DFT results

ScFeAl2 (P4/mmm), neutral Sc-on-Al antisite, 32-atom cell by PBEsol → mean outward displacement of first-shell atoms from the defect site 0.040 Å, greatest distance moved by any host atom 0.085 Å